First-principles data

Task: estimate the DFT (PBEsol) result for arsenic on the oxygen site in rhombohedral BaBiO₃ (on 1 of 18 sublattice sites) (remark: doubtful: the cells may differ in a second way, such as a distortion that only some of them made, so their differences needn't come from the stated change).
Answer: substitution energy 1.7 eV

Q: What does PBEsol+DMFT give for F substituting for O (next to 2 W) in WTiO4 in Pmc21 (1 in 16)?
A: The largest lasting moment of a d shell in the paramagnet is 0.068 μB and the largest instantaneous moment of a d shell is 1.249 μB.

Q: What does BEEF-vdW give for a MgNi₂Cu₃(0001) slab in R3̄m, No. 166 (12.5 Å slab) (remark: doubtful: it includes the strain energy of another functional's geometry)?
A: The surface energy is 1.1 J/m².

Task: estimate the DFT (PBEsol) result for Tl₂HgSiTe₄ in I4̄2m, No. 121.
Answer: lowest optical phonon at the zone centre (negative if imaginary) 19.88 cm⁻¹